Simulation summary

When a C atom (in C11H24N3Zr; bonded to 3 H and N; C-N 1.45 Å; one of 2 alike) of reacted ZrCp(NMe2)3 (turned into C11H24N3Zr (with H from the slab, on O)) on Si(100)(2×1) with 0.5 ML OH and 0.5 ML H paired on each dimer, with OH confined to one side of the row (θ = 0.85 nm⁻²) is calculated with r2SCAN ΔSCF on r2SCAN+rVV10 geometries (remark: not checked against measurements; the surface is metastable, as it has a lower form; other products may be lower), the ΔBE(C 1s) relative to C bound to 3 H and N in CpZr(NMe2)3 vapor is -1.48 eV and the initial-state part of the C 1s shift (relative to C bonded to 3 H and N in gaseous ZrCp(NMe2)3) is 0.16 eV.
We ran HSE06 ΔSCF on a C atom (bonded to 4 Si at 1.79 to 1.86 Å; 2.7 Å from the defect's centre; 1.6 Å into the 4H-SiC from the interface at the Si face (0001) of 4H-SiC) at interstitial H (charge 0; spin moment 1 μB; 1.1 Å into the amorphous SiO2 from the interface at the Si face (0001) of 4H-SiC) in a stack of 4H-SiC with a nitrided SiO2 dielectric on its polar faces (remark: atoms' shifts narrowly missed their lab check; one small model of the interface; the mean of any spin-split line) and found that its C 1s CLS vs. the same atom with the defect absent is 0.59 eV.
When a C atom (bonded to 2 C and O) of intact adsorbed hexafluoroacetylacetone (enol) on aminated m-HfO2(001) with 3.8 bridging NH2/nm² and 3.8 bridging OH/nm² (θ = 0.95 nm⁻²) is calculated with PBEsol ΔSCF on r2SCAN+rVV10 geometries (remark: not checked against measurements; the surface is metastable, as it has a lower form; at best metastable, as a reacted form is lower; a bond of the surface opens), the change in carbon 1s binding energy from that of carbon bonded to O and 2 C in gaseous hexafluoroacetylacetone at heavy-atom distances of 1.31, 1.36 and 1.52 Å is -3.10 eV.
When a C atom (bonded to H, 2 C and Ru; one of 4 alike) of intact adsorbed Ru(EtCp)2 on bare Cu(100) (coverage 0.99 per nm²) is calculated with r2SCAN ΔSCF on r2SCAN+rVV10 geometries (remark: not checked against measurements; partly dissociated, with a bond stretched by over 18%; a charge-transfer final state, so the main line may lie higher), the core-level C 1s binding-energy shift (relative to C bonded to H, 2 C and Ru in gaseous Ru(EtCp)2, a mean over 4 such atoms, after adding the adsorbate-free surface's work function) is -0.36 eV and the final-state (screening) part of the C 1s shift (relative to C bonded to H, 2 C and Ru in gaseous Ru(EtCp)2, a mean over 4 such atoms, after adding the adsorbate-free surface's work function) is -2.12 eV.
We ran PBEsol ΔSCF on r2SCAN+rVV10 geometries on a C atom (in C11H10Co2O5; bonded to O and Co; one of 4 alike) of the adsorbed product of the step CCTBA → CO* + C11H10Co2O5* (CCTBA dissociates at its Co-C bond) on clean TiN(100) (θ = 0.86 nm⁻²) (remark: not checked against measurements; the product may have lower forms) and found that its core-level C 1s binding-energy shift (relative to C bonded to O and Co in gaseous CCTBA, a mean over 6 such atoms, after adding the adsorbate-free surface's work function) is -4.26 eV.
We ran r2SCAN ΔSCF on r2SCAN+rVV10 geometries on a C atom (in C12H28HfO4; bonded to 3 H and C; one of 8 alike) of reacted Hf(OiPr)4 (split into C9H21HfO3 (on O) and C3H7O (on Si)) on non-crystalline SiO2 carrying 4.1 Si-CH3 terminations per nm² of surface (θ = 0.34 nm⁻²) (remark: not checked against measurements; one small patch, and a learned potential made the glass; other products may be lower) and found that its core-level C 1s binding-energy shift (relative to C bonded to 3 H and C in gaseous Hf(OiPr)4) is -0.25 eV, its initial-state part of the C 1s shift (relative to C bonded to 3 H and C in gaseous Hf(OiPr)4) is 0.25 eV and its final-state (screening) part of the C 1s shift (relative to C bonded to 3 H and C in gaseous Hf(OiPr)4) is -0.50 eV.
We ran PBEsol ΔSCF on r2SCAN+rVV10 geometries on a C atom (in C2H6Ga; bonded to 3 H and Ga; C-Ga 1.94 Å) of reacted GaMe3 (split into C2H6Ga (on O) and CH3 (on Ga)) on clean β-Ga2O3(010) slab (θ = 0.73 nm⁻²) (remark: not checked against measurements; the surface is metastable, as it has a lower form; other products may be lower) and found that its C 1s BE shift relative to C coordinated to 3 H and one Ga in trimethylgallium (TMG) vapor is -0.28 eV.
We ran r2SCAN ΔSCF on r2SCAN+rVV10 geometries on a C atom (bonded to 3 H and N; C-N 1.47 Å; one of 3 alike) of intact adsorbed Hf(NEtMe)4 on Ru(0001) slab with an ordered (2×2) overlayer of O adatoms in threefold hcp positions (¼ monolayer) (θ = 0.57 nm⁻²) (remark: not checked against measurements) and found that its core-level C 1s binding-energy shift (relative to C bonded to 3 H and N in gaseous Hf(NEtMe)4, a mean over 4 such atoms, after adding the adsorbate-free surface's work function) is -0.45 eV, its initial-state part of the C 1s shift (relative to C bonded to 3 H and N in gaseous Hf(NEtMe)4, a mean over 4 such atoms, after adding the adsorbate-free surface's work function) is 1.46 eV and its final-state (screening) part of the C 1s shift (relative to C bonded to 3 H and N in gaseous Hf(NEtMe)4, a mean over 4 such atoms, after adding the adsorbate-free surface's work function) is -1.91 eV.
We ran PBEsol ΔSCF on r2SCAN+rVV10 geometries on a C atom (in C4H10Ga; bonded to 2 H, C and Ga; one of 2 alike) of reacted GaEt3 (split into C4H10Ga (on Al) and C2H5 (on Al)) on bare Al(111) surface (θ = 0.91 nm⁻²) (remark: not checked against measurements; other products may be lower) and found that its core-level C 1s binding-energy shift (relative to C bonded to 2 H, C and Ga in gaseous GaEt3, after adding the adsorbate-free surface's work function) is -1.82 eV.
We ran PBEsol ΔSCF on r2SCAN geometries on Si on C's site next to Si on C's site in 4H-SiC (space group P63mc) (4H polytype, charge 0, on the C site with 4 Si at 1.89 Å and the C site with 4 Si at 1.88 to 1.90 Å, atom: C with 4 Si at 1.86 to 1.89 Å, 5.4 Å from the defect) (remark: such values missed their lab check) and found that its C 1s core-level shift relative to the same site in the perfect crystal is -0.13 eV and its C 1s core-level binding energy shift relative to the average over C sites in the perfect crystal is -0.10 eV.
When a C atom (in C2H6Ga; bonded to 3 H and Ga, and to Al of the surface) of reacted GaMe3 (split into C2H6Ga (on Al and F) and CH3 (on Al)) on AlN(0001), with three F for every four top Al atoms (coverage 1.00 per nm²) is calculated with PBEsol ΔSCF on r2SCAN+rVV10 geometries (remark: not checked against measurements; the slab has an unscreened polarization field; other products may be lower), the C 1s BE shift relative to C coordinated to 3 H and one Ga in trimethylgallium (TMG) vapor is 0.84 eV.
When a C atom (in C8H21N2Si; bonded to N and 3 C; C-N 1.48 Å, C-C 1.52 to 1.53 Å) of reacted SiH2(NHtBu)2 (split into C8H21N2Si (on Co and Si) and H (on Co and Si)) on adsorbate-free (111) surface of CoSi2 with Si/Co/Si as its top three atomic layers (θ = 0.91 nm⁻²) is calculated with PBEsol ΔSCF on r2SCAN+rVV10 geometries (remark: not checked against measurements; other products may be lower; the hole is probably overscreened in this small cell; a charge-transfer final state, so the main line may lie higher), the core-level C 1s binding-energy shift (relative to C bonded to N and 3 C in gaseous SiH2(NHtBu)2, after adding the adsorbate-free surface's work function) is -0.05 eV.
When a C atom (in C2H5; bonded to 2 H and C, and to Ag of the surface) of the adsorbed product of the step ZnEt2 → ZnEt* + Et* on bare Ag(111) surface (θ = 0.87 nm⁻²) is calculated with RPBE ΔSCF on r2SCAN+rVV10 geometries (remark: not checked against measurements; the product may have lower forms), the C 1s CLS (reference: C bonded to 3 H and C in gas-phase Et2Zn, work function φ of the adsorbate-free surface added) is -3.28 eV.
When a C atom (bonded to 3 H and N; C-N 1.45 Å; one of 8 alike) of intact adsorbed Ta(NMe2)5 on clean (0001)-oriented α-Al2O3 surface (θ = 0.73 nm⁻²) is calculated with PBEsol ΔSCF on r2SCAN+rVV10 geometries (remark: not checked against measurements; partly dissociated, with a bond stretched by over 18%; at best metastable, as a reacted form is lower), the C 1s binding energy shift with respect to C bonded to 3 H and N in gaseous pentakis(dimethylamido)tantalum is -0.04 eV.
When a C atom (bonded to 4 C) of intact adsorbed dicobalt hexacarbonyl tert-butylacetylene on bare C54-phase TiSi2(001) (θ = 0.64 nm⁻²) is calculated with PBEsol ΔSCF on r2SCAN+rVV10 geometries (remark: not checked against measurements; the thin slab distorts; the surface is metastable, as it has a lower form; partly dissociated, with a bond stretched by over 18%; a charge-transfer final state, so the main line may lie higher), the core-level C 1s binding-energy shift (relative to C bonded to 4 C in gaseous CCTBA, after adding the adsorbate-free surface's work function) is -2.17 eV.
We ran r2SCAN ΔSCF on r2SCAN+rVV10 geometries on a C atom (in C2H10N3Si; bonded to 3 H and N; one of 2 alike) of the adsorbed product of the step N-SiH(NMe2)2* + N2H4 → N-SiH(NMe2)(NHNH2)* + HNMe2 (earlier: SiH(NMe2)3 binds at N-H and loses NMe2 as HNMe2) on β-Si3N4(0001) (6.0 NH2/nm², 6.0 NH/nm²) (θ = 0.67 nm⁻²) (remark: not checked against measurements; the product may have lower forms) and found that its C 1s XPS chemical shift vs. gas-phase SiH[N(CH3)2]3 (C bonded to 3 H and N) is -1.18 eV, its C 1s core-level shift in the initial-state approximation, referenced to C bonded to 3 H and N in gaseous HSi(NMe2)3 is -0.27 eV and its final-state component of the C 1s XPS shift relative to C with 3 H and N neighbors in gaseous tris(dimethylamino)silane is -0.91 eV.
When a C atom (bonded to 3 H and C) of intact adsorbed EtOH on bare anatase-phase TiO2 (101) substrate (θ = 0.86 nm⁻²) is calculated with r2SCAN ΔSCF on r2SCAN+rVV10 geometries (remark: not checked against measurements), the C 1s CLS vs. C bonded to 3 H and C in gas-phase ethanol is -0.32 eV, the initial-state part of the C 1s shift (relative to C bonded to 3 H and C in gaseous EtOH) is 0.85 eV and the final-state (screening) part of the C 1s shift (relative to C bonded to 3 H and C in gaseous EtOH) is -1.17 eV.
We ran HSE06 ΔSCF on r2SCAN+rVV10 geometries on a C atom (in C5HF6O2; bonded to 3 F and C; one of 2 alike) of reacted hexafluoroacetylacetone (enol) (split into C5HF6O2 (on Y) and H (on O)) on adsorbate-free Y2O3(111) in the bixbyite structure (θ = 0.52 nm⁻²) (remark: not checked against measurements; other products may be lower; less sure, as electrons probably drifted into a level that the hole pulls down) and found that its core-level shift of C 1s with respect to the C bonded to 3 F and C in gaseous hexafluoroacetylacetone, averaged over 2 such atoms is -0.87 eV.
When a C atom (bonded to H and 2 C, and to Ni of the surface; one of 2 alike) of intact adsorbed aniline on NiSi(010) (clean surface, Pnma indexing, b = shortest axis) (θ = 0.89 nm⁻²) is calculated with PBEsol ΔSCF on r2SCAN+rVV10 geometries (remark: not checked against measurements; the thin slab distorts; the surface is metastable, as it has a lower form), the core-level C 1s binding-energy shift (relative to C bonded to H and 2 C in gaseous aniline, a mean over 2 such atoms, after adding the adsorbate-free surface's work function) is -0.68 eV.
We ran RPBE ΔSCF on r2SCAN+rVV10 geometries on a C atom (bonded to 3 H and C; one of 2 alike) of intact adsorbed iPrOH on bare Ta(110) surface (θ = 0.81 nm⁻²) (remark: not checked against measurements; at best metastable, as a reacted form is lower) and found that its core-level C 1s binding-energy shift (relative to C bonded to 3 H and C in gaseous iPrOH, a mean over 2 such atoms, after adding the adsorbate-free surface's work function) is -0.54 eV.